Calculated properties

binary-encounter-Bethe (BEB) theory on G0W0 levels//ωB97X-D3(BJ) gives gaseous Be(OH) (name: hydroxoberyllium) (remark: not checked against measurements) a total EI cross section (10 eV) of 0.246 Å², a total EI cross section (12 eV) of 0.534 Å², a total EI cross section (15 eV) of 1.10 Å², a total EI cross section (20 eV) of 1.98 Å², a total EI cross section (30 eV) of 3.11 Å² and a total EI cross section (50 eV) of 3.97 Å².

binary-encounter-Bethe (BEB) theory on G0W0 levels//ωB97X-D3(BJ) gives gaseous SiH2Me (name: dihydrido(methyl)silicon) (remark: not checked against measurements) a total EI cross section (10 eV) of 0.254 Å², a total EI cross section (12 eV) of 0.557 Å², a total EI cross section (15 eV) of 1.52 Å², a total EI cross section (20 eV) of 3.48 Å², a total EI cross section (30 eV) of 6.02 Å² and a total EI cross section (50 eV) of 7.64 Å².

binary-encounter-Bethe (BEB) theory on G0W0 levels//ωB97X-D3(BJ) predicts that gaseous SiH2(SMe) (name: dihydrido(methanethiolato)silicon) (remark: not checked against measurements) has a total EI cross section (10 eV) of 0.358 Å², a total EI cross section (12 eV) of 1.09 Å², a total EI cross section (15 eV) of 2.69 Å², a total EI cross section (20 eV) of 5.55 Å², a total EI cross section (30 eV) of 9.23 Å² and a total EI cross section (50 eV) of 11.6 Å².

binary-encounter-Bethe (BEB) theory on G0W0 levels//ωB97X-D3(BJ) gives gaseous SiH2(vinyl) (name: dihydrido(vinyl)silicon) (remark: not checked against measurements) a total EI cross section (10 eV) of 0.318 Å², a total EI cross section (12 eV) of 0.769 Å², a total EI cross section (15 eV) of 2.05 Å², a total EI cross section (20 eV) of 4.33 Å², a total EI cross section (30 eV) of 7.44 Å² and a total EI cross section (50 eV) of 9.52 Å².